RuCo2Al3 (P4/mmm) by PET-OMAD-S (machine-learned potential) => shear modulus (Hill average) 113.5 GPa, Young's modulus (Hill average) 283.2 GPa, elastic constant C11 301.0 GPa, elastic constant C12 130.1 GPa, elastic constant C13 125.2 GPa, elastic constant C33 318.1 GPa
MgBeZn$_{2}$O$_{4}$ (P3m1) by PBEsol+U => hole mass (harmonic mean over directions) 1.029 m_e
CaPd2Sn (R-3m) by r2SCAN+rVV10 => density of states within about 0.2 eV of the Fermi level 0.471 states/eV per atom, mean Fermi velocity 7.350 10⁵ m/s
CrCu$_{3}$TeSe$_{3}$ (R3m) by PBEsol => energy of mixing from CrCu3Se4 and CrCu3Te4 in the P-43m structure -0.793 meV/atom, Poisson's ratio (Hill average) 0.292, longitudinal speed of sound in a polycrystal 3.269 km/s, transverse speed of sound in a polycrystal 1.772 km/s, elastic Debye temperature 210.7 K
MoCuAl$_{2}$ (P4/mmm) by HISS => bulk modulus 162 GPa
Cs$_{2}$Li$_{2}$SnO$_{4}$ (C2/m), at the lattice parameters of Rb$_{2}$Li$_{2}$SnO$_{4}$ by PBEsol (remark: without LO-TO splitting) => top optical phonon 668 cm-1
yttrium niobate (YNbO$_{4}$) (P2/c), P = 2.5 GPa by r²SCAN => lowest optical phonon at the zone centre (negative if imaginary) 142.9 cm⁻¹, mean electronic relative permittivity 4.571, long-wavelength refractive index (mean over directions) 2.138
LiFeCl$_{6}$ (P-1), at the lattice parameters of LiRuCl$_{6}$ by HSE06 => net moment 0.00 μB/atom
Pb$_{2}$ZrNbO$_{6}$ (R3m) by HSE06 (remark: doubtful: a missing or small moment may come from starting with too little spin, or none) => calculated band gap 0.00 eV
GaSbO4 (P2/c) by r2SCAN+D3(BJ) => mean electron mass 0.23 m_e
TaNb$_{2}$TiN$_{4}$ (P3m1), at the lattice parameters of TaNb$_{2}$VN$_{4}$ by PBEsol => phonon-limited resistivity at 300 K 30.9 μΩ cm
Hg$_{3}$Zn$_{3}$S$_{5}$Se (P3m1) by r²SCAN => energy of formation -0.56 eV/atom
CaCu$_{2}$O$_{3}$ (Cmmm) by MACE-MPA-0 (machine-learned potential) => lowest optical phonon at the zone centre (negative if imaginary) 22.35 cm⁻¹
K$_{3}$H$_{2}$F (I4/mmm) by PBEsol => energy of formation -1.05 eV/atom
ordered Rb$_{0.75}$Na$_{0.25}$I (Cmmm) by HSE06 => calculated band gap 4.62 eV
titanium disulfide (TiS$_{2}$) (P2$_{1}$/c) by CHGNet 0.3.0 (machine-learned potential) => lowest optical phonon at the zone centre (negative if imaginary) 90.58 cm⁻¹